| compound | space group | system | functional | remark | valence band maximum below the vacuum level [eV] | measured |
|---|---|---|---|---|---|---|
| GeSb2Se4 | R3m, rhombohedral | two-dimensional structure, 1-layer | LAK | doubtful | 4.85 | - |
| W3MoS4Te4 | - | two-dimensional structure | r2SCAN meta-GGA | doubtful | 5.88 | - |
| wurtzite indium(III) antimonide(11-20) surface | P63mc, hexagonal | slab thickness = 4.7 Å | DFT (PBE) | - | 4.99 | InSb (F-43m): ionisation energy 4.77 eV |
| AlBNSb(11-20) surface | P3m1, trigonal | slab thickness = 3.4 Å | r²SCAN+rVV10 | - | 5.06 | - |
| GaAl2InSe6 | Cm, monoclinic | two-dimensional structure, 1-layer | PBE+D3 | doubtful | 5.68 | - |
| HfBa2O4(001) surface | I4/mmm, tetragonal | slab thickness = 20.4 Å | DFT-LDA | - | 3.45 | - |
| Al4P2AsSb(010) surface | Cm, monoclinic | slab thickness = 6.1 Å | DFT (PBE) | - | 5.27 | - |
| ZnSiCS(11-20) surface | R3m, rhombohedral | slab thickness = 9.9 Å | DFT (PBEsol) | - | 5.02 | - |